First-principles data

With r2SCAN with HSE06 band edges, we obtain for K on the Al site in InAl<sub>7</sub>N<sub>8</sub> in #8 (an ordered alloy, on the 2a site with 4 N neighbours at a mean 1.91 Å) (remark: a lower state may be missing; a further charge may be stable) an upper limit of the stable charge-state range of 0.00 e and a lowest charge state that is stable of -2 e.